crystal	symmetry	functional	surface energy per unit area [J/m2]
(111) intermetallic Sc<sub>3</sub>MgCu<sub>4</sub> surface	Im-3m	r2SCAN meta-GGA	1.4